Crystal, Space group, System, Theory, Remark, Result
tetragonal Cs5RbO2Br2, I4/mmm, -, PBE, doubtful: the gap is so narrow that the bands may be inverted, directional harmonic mean hole mass ⟨1/m_h*⟩⁻¹ 0.896 m0
orthorhombic Al3As2P, Cmc21, -, PBE, -, "directional harmonic mean hole mass ⟨1/m_h*⟩⁻¹ 0.330 m0; shear modulus (VRH average) 40.60 GPa; E_Hill 102.6 GPa; ω_max(Γ) of the simulation cell 411.3 1/cm; energy of mixing ΔE_mix (reference states: AlP and AlAs, both in space group P63mc) 2.638 meV per atom"
Ga2TeSe, P-3m1, "sheet, 3 layers", PBE+D3(BJ), -, directional harmonic mean hole mass ⟨1/m_h*⟩⁻¹ 1.288 m0
monoclinic Bi2Sb6SeS11, Pm, -, rev-vdW-DF2, doubtful: the gap is so narrow that the bands may be inverted, directional harmonic mean hole mass ⟨1/m_h*⟩⁻¹ 0.404 m0
GeAs2-type SiP2, -, -, GLLB-SC, -, directional harmonic mean hole mass ⟨1/m_h*⟩⁻¹ 0.779 m0
TiPt2S2Se4, Cm, -, GLLB-SC, -, directional harmonic mean hole mass ⟨1/m_h*⟩⁻¹ 0.813 m0
rhombohedral TiBiAlRuO6, R3, -, PBE, doubtful, directional harmonic mean hole mass ⟨1/m_h*⟩⁻¹ 7.090 m0
monoclinic HfGeZrTiO8, P2, -, PBE, doubtful, directional harmonic mean hole mass ⟨1/m_h*⟩⁻¹ 2.301 m0
orthorhombic CaSrZr2O6, Amm2, -, PBEsol, doubtful, directional harmonic mean hole mass ⟨1/m_h*⟩⁻¹ 1.650 m0
AgInI4, P2/m, -, r²SCAN, -, directional harmonic mean hole mass ⟨1/m_h*⟩⁻¹ 0.862 m0
Mg4AsBr4Cl, P-6, -, PBEsol, -, "directional harmonic mean hole mass ⟨1/m_h*⟩⁻¹ 1.851 m0; shear modulus (VRH average) 10.01 GPa; E_Hill 27.08 GPa; ω_max(Γ) of the simulation cell 304.5 1/cm; energy of mixing ΔE_mix (reference states: Mg4AsCl5 and Mg4AsBr5, both in space group P-62m) -2.242 meV per atom; Poisson's ratio (Voigt–Reuss–Hill average) 0.352"
hexagonal ordered GaSe0.5S0.5, P63mc, "2D sheet, 3 layers", PBE+D3(BJ), -, directional harmonic mean hole mass ⟨1/m_h*⟩⁻¹ 3.531 m0
TiSiC2, R3m, -, LDA, -, directional harmonic mean hole mass ⟨1/m_h*⟩⁻¹ 1.375 m0
orthorhombic LaYZr2O7, Imma, -, LAK, doubtful, directional harmonic mean hole mass ⟨1/m_h*⟩⁻¹ 0.906 m0
orthorhombic MgZnGeO4, Imma, -, PBEsol, doubtful, directional harmonic mean hole mass ⟨1/m_h*⟩⁻¹ 2.568 m0
monoclinic NbSeSBr2, C2/m, "2D sheet, 1 layer", r2SCAN+D3(BJ), doubtful, directional harmonic mean hole mass ⟨1/m_h*⟩⁻¹ 4.587 m0